amorphous InGaZnO4, O atom (bonded to 1 In, 2 Ga and 1 Zn at 1.88 to 2.29 Å), defect-free, quenched sample 7 / LAK on r²SCAN geometries (remark: such values missed their lab check; a learned potential made the glass) / NQCC C_Q for ¹⁷O -2.91 MHz
vacuum-separated HfO2 (112) slab containing 8 cation planes and constructed from the tetragonal structure (space group P42/nmc), indexing cell: 3.6 × 3.6 × 5.2 Å, surface substitution: O → 2 F, count on each face: 1 per 36 Å² cell / PBEsol on r²SCAN+rVV10 geometries (remark: not checked against measurements; it may have no barrier to the lower form; only metastable) / surface energy (mean of both faces, relative to the crystal and free HF and H2O at 0 K) 0.30 J/m2 / E_rel w.r.t. bulk monoclinic P21/c, HF(g) and H2O(g) at 0 K 219.7 meV per cation / substitution energy per O replaced with 2 F, relative to the clean slab, with HF as reactant and H2O as by-product (negative if exothermic) -3.187 eV / size of the vacuum-level shift from one face to the other 0.02 eV